Calculations on Zr2Ti5N7 (space group I4/mmm) with v2-sregTM yield a DOS within ~0.4 eV of EF of 0.406 states/eV per atom.

Calculations on Zr6Zn5In (space group Immm) with r²SCAN+SOC yield a DOS within ~0.4 eV of EF of 0.624 states/eV per atom.

With DFT-HSE06, we obtain for the (100) surface of Ag3BrI2 (space group Imm2) (11.3 Å film) a computed min. direct gap of 2.661 eV.

Calculations on Sc4TiIn5 (110) (space group P4/mmm, tetragonal) (6.6 Å slab) with HISS yield a computed energy band gap of 0.00 eV.

With DFT-PBEsol, we obtain for TiV2N (space group P4/nmm, tetragonal) a volume of 11.4 Å³/atom.

With DFT-HSE06, we obtain for BaAgP (11-20) (space group P63/mmc, hexagonal) (6.6 Å slab) a computed min. direct gap of 0.710 eV.

Calculations on Y substituting for Nb in NbIr (space group P4/mmm) (1 in 16) with r²SCAN+SOC yield a DOS within ~0.4 eV of EF of 0.810 states/eV per atom.

Calculations on LaCN2F (110) (space group P21/m, monoclinic) (6.3 Å slab) with rev-vdW-DF2 (remark: doubtful: the cells may differ in a second way, such as a distortion that only some of them made, so their differences needn't come from the stated change) yield an ionization energy of 5.68 eV.

With DFT-PBEsol, we obtain for HfCuGe2 (100) (space group P4/nmm, tetragonal) (3.8 Å slab) a workfunction of 4.35 eV.

With DFT-r2SCAN, we obtain for arsenic incorporated on the selenium sublattice (AsSe) in a sheet of Bi2S2Se (substituted fraction x = 1/7) a workfunction of 6.37 eV.

With MS-PBEl, we obtain for TaNbMnRu3 (space group I4/mmm, tetragonal) (remark: doubtful: it includes the strain energy of another functional's geometry) a mixing energy relative to Ta2MnRu3 and Nb2MnRu3 in the P4/mmm structure of -0.724 meV atom⁻¹.

With DFT-r2SCAN, we obtain for the (010) surface of Hg2Zn3Se3Te2 (space group Cm) (8.5 Å film) an EA of 4.05 eV.

Calculations on Pt2Ni (001) (space group I4/mmm, tetragonal) (5.5 Å slab) with HSEsol (remark: doubtful: the cells may be in different spin or electronic states, so their differences needn't come from the stated change) yield a workfunction of 5.66 eV.

With HSE12s, we obtain for gallium incorporated on the silicon sublattice (GaSi) in SiP2O7 (space group P21/c, monoclinic) (substituted fraction x = 1/4) a computed width of the largest electronic gap close to EF of 7.334 eV, a computed gap between the highest occupied and lowest unoccupied levels of 0.000 eV, a net spin magnetization integrated over the cell of 1 Bohr magnetons and a highest spin magnetic moment among all atomic sites of 0.113 Bohr magnetons.

Calculations on selenium incorporated on the phosphorus sublattice (SeP) (site 3 of 4) in ordered AlP0.625As0.375 (space group Cm, monoclinic) (substituted fraction x = 1/10) with DFT-HSE06 yield a computed width of the largest electronic gap close to EF of 2.259 eV and a computed gap between the highest occupied and lowest unoccupied levels of 0.000 eV.

With AM05, we obtain for magnesium incorporated on the silicon sublattice (MgSi) in L12 Ni3Si (substituted fraction x = 1/8) a DOS within ~0.4 eV of EF of 0.802 states/eV per atom.